Computed values

[LDA] AuHg₃S₂ in #51: D(E) averaged from about 0.4 eV below to about 0.4 eV above E_F = 0.358 states/eV per atom
[PBE] IrWO₅ in #38, neutral V_O defect (next to 2 Ir and 1 W), supercell size: 28 atoms: D(E) averaged from about 0.4 eV below to about 0.4 eV above E_F = 0.311 states/eV per atom
[r2SCAN] Ag2Ga in P-62m, Cd substituting for Ga (site 1 of 2), 1 in 9: D(E) averaged from about 0.4 eV below to about 0.4 eV above E_F = 0.248 states/eV per atom
[PBEsol] Ru₂CoNiAl₄ in #65: D(E) averaged from about 0.4 eV below to about 0.4 eV above E_F = 0.510 states/eV per atom, Hill-averaged shear modulus G_H = 113.0 GPa, polycrystalline Young's modulus (Hill) = 284.7 GPa, Poisson's ratio (Hill) = 0.260
[PBE] Pt₂CuAl in #123: D(E) averaged from about 0.4 eV below to about 0.4 eV above E_F = 0.223 states/eV per atom
[PBEsol] TiCuAl₂ in #123, neutral V_Cu defect, supercell size: 32 atoms: D(E) averaged from about 0.4 eV below to about 0.4 eV above E_F = 0.497 states/eV per atom
[rev-vdW-DF2] SbTaS₂Se₂ in #187, neutral S_Se defect, supercell size: 24 atoms: D(E) averaged from about 0.4 eV below to about 0.4 eV above E_F = 0.536 states/eV per atom
[LDA] KCu4S3 in P4/mmm, I substituting for S (4-fold site), 1 in 12: D(E) averaged from about 0.4 eV below to about 0.4 eV above E_F = 0.411 states/eV per atom
[r2SCAN] HfZr₃CN₃ in #47, Ti_Hf defect, site fraction 1/4: D(E) averaged from about 0.4 eV below to about 0.4 eV above E_F = 0.306 states/eV per atom
[PBE] GaAlPSb in #160, Te_Sb defect (next to 1 Al and 3 Ga), site fraction 1/8: D(E) averaged from about 0.4 eV below to about 0.4 eV above E_F = 0.126 states/eV per atom
[PBE] rock-salt ZrN in Fm-3m, Hf substituting for Zr, 1 in 16: D(E) averaged from about 0.4 eV below to about 0.4 eV above E_F = 0.322 states/eV per atom
[LDA] Cu₆SeS₅ in #156, neutral V_Cu defect (site 1 of 6), supercell size: 36 atoms: D(E) averaged from about 0.4 eV below to about 0.4 eV above E_F = 0.362 states/eV per atom
[PBEsol] SrZn₂Cu₃ in #191: D(E) averaged from about 0.4 eV below to about 0.4 eV above E_F = 0.390 states/eV per atom, highest Γ-point phonon frequency of the simulation cell = 231.5 cm^-1, E_mix (ref. SrCu₅ and SrZn₅, both P6/mmm) = -22.53 meV/atom
[PBE] MgCd2Zn2CoO6 in Cm: D(E) averaged from about 0.4 eV below to about 0.4 eV above E_F = 0.195 states/eV per atom, near-E_F spin polarization = -79.67 %, largest local magnetic moment (spin contribution) = 2.461 μB, E_mix (ref. MgCd₂Zn₃O₆ and MgCd₂Co₃O₆, both Cm) = 1.373 meV/atom
[PBEsol+D3(BJ)] Sr₂AlGaGe₂ in #25: D(E) averaged from about 0.4 eV below to about 0.4 eV above E_F = 0.417 states/eV per atom
[r2SCAN] Fe₄Co₃Ni in #139, neutral V_Ni defect, supercell size: 32 atoms: D(E) averaged from about 0.4 eV below to about 0.4 eV above E_F = 0.558 states/eV per atom, near-E_F spin polarization = -52.22 %, net spin magnetisation per cell = 72.73 μB, largest local magnetic moment (spin contribution) = 3.126 μB
[PBE] NiSbTe4 in P2/m, neutral Sb-on-Ni antisite, 24-atom cell: D(E) averaged from about 0.4 eV below to about 0.4 eV above E_F = 0.566 states/eV per atom
[PBEsol] Ta2W2Ge3Si5 in Pm, neutral Ta vacancy (next to 3 Ge and 7 Si), 24-atom cell: D(E) averaged from about 0.4 eV below to about 0.4 eV above E_F = 0.315 states/eV per atom
[revTPSS] hcp yttrium in #194: D(E) averaged from about 0.4 eV below to about 0.4 eV above E_F = 1.670 states/eV per atom
[PBEsol] HfReSi in #157, neutral Hf_Re defect, supercell size: 27 atoms: D(E) averaged from about 0.4 eV below to about 0.4 eV above E_F = 0.370 states/eV per atom
[LDA] YSc3B8 in P6/mmm, neutral Sc vacancy, 24-atom cell: D(E) averaged from about 0.4 eV below to about 0.4 eV above E_F = 0.289 states/eV per atom
[r2SCAN+rVV10] NbWSe₂Te₂ in #187 (remark: doubtful): D(E) averaged from about 0.4 eV below to about 0.4 eV above E_F = 0.477 states/eV per atom
[optB88-vdW] HfZr₂N₃ in #71: D(E) averaged from about 0.4 eV below to about 0.4 eV above E_F = 0.319 states/eV per atom
[optB88-vdW] zinc-blende SnGe, Sb_Sn defect, site fraction 1/16: D(E) averaged from about 0.4 eV below to about 0.4 eV above E_F = 0.135 states/eV per atom